[r2SCAN meta-GGA] TaWN (P4/nmm, No. 129), neutral missing Ta atom: vacancy-induced Δμ_tot = 0.00 Bohr magnetons
[r2SCAN+U] Li4MnW3O12 (P1, No. 1), neutral missing O atom: vacancy-induced Δμ_tot = 0.00 Bohr magnetons
[r2SCAN+U] Mg2VO3 (Immm, No. 71), neutral missing vanadium atom: vacancy-induced Δμ_tot = 1 Bohr magnetons
[r2SCAN meta-GGA] Ba3MoN3 (P6_3/m, No. 176), neutral missing N atom: vacancy-induced Δμ_tot = 1.04 Bohr magnetons
[r2SCAN meta-GGA] Ag3InGa2Se6 (I-4), neutral Ag vacancy: vacancy-induced Δμ_tot = 0.00 Bohr magnetons
[r2SCAN meta-GGA] KMgBi (P4/nmm), neutral Mg vacancy: vacancy-induced Δμ_tot = 0.00 Bohr magnetons
[r2SCAN meta-GGA] Tl4SiS4 (Cc), neutral Si vacancy: vacancy-induced Δμ_tot = 0.00 Bohr magnetons
[r2SCAN meta-GGA] Bi3AsSe3 (R3m, No. 160), neutral missing Se atom: vacancy-induced Δμ_tot = 0.00 Bohr magnetons
[r2SCAN+U] GaCrO3 (C2/c), neutral O vacancy: vacancy-induced Δμ_tot = 0.00 Bohr magnetons
[r2SCAN+U] LiCrMo2O8 (P-1, No. 2), neutral missing Cr atom: vacancy-induced Δμ_tot = 4 Bohr magnetons
[r2SCAN+rVV10] LiMoS2 (P-1, No. 2), neutral missing Mo atom: vacancy-induced Δμ_tot = 0.00 Bohr magnetons
[r2SCAN meta-GGA] Ca2Pt2Pb (C2/c, No. 15), neutral missing Pt atom: vacancy-induced Δμ_tot = 0.00 Bohr magnetons
[r2SCAN meta-GGA] BaGaN (C2/m, No. 12), neutral missing N atom: vacancy-induced Δμ_tot = 1.48 Bohr magnetons
[r2SCAN meta-GGA] LaAuAl (Pnma, No. 62), neutral missing La atom: vacancy-induced Δμ_tot = 0.00 Bohr magnetons
[r2SCAN meta-GGA] TbMn2Ge2 (I4/mmm), neutral Mn vacancy (remark: 4f moments left out): vacancy-induced Δμ_tot = 3.8 Bohr magnetons
[r2SCAN meta-GGA] Hf5Sn2N3 (R-3m), neutral N vacancy: vacancy-induced Δμ_tot = 0.00 Bohr magnetons
[r2SCAN meta-GGA] zinc-blende CoO (F-43m), neutral O vacancy: vacancy-induced Δμ_tot = 0.00 Bohr magnetons
[r2SCAN meta-GGA] cadmium orthosilicate (Pnma, No. 62), neutral missing O atom: vacancy-induced Δμ_tot = 0.00 Bohr magnetons
[r2SCAN meta-GGA] CaLa5S8 (I-4, No. 82), neutral missing S atom: vacancy-induced Δμ_tot = 0.00 Bohr magnetons
[r2SCAN meta-GGA] Mg2AsN3 (Cmc2_1, No. 36), neutral missing N atom: vacancy-induced Δμ_tot = 1 Bohr magnetons
[r2SCAN meta-GGA] CaCdTi2O6 (R3), neutral O vacancy: vacancy-induced Δμ_tot = 0.00 Bohr magnetons
[HSE06 hybrid DFT] zinc(II) selenide, neutral missing Se atom: vacancy-induced Δμ_tot = 0.00 Bohr magnetons
[r2SCAN+rVV10] In5SnSb3Te (P1, No. 1), neutral missing In atom: vacancy-induced Δμ_tot = 0.00 Bohr magnetons
[r2SCAN+rVV10] LuCuTe2 (P3m1, No. 156), neutral missing Cu atom: vacancy-induced Δμ_tot = 0.00 Bohr magnetons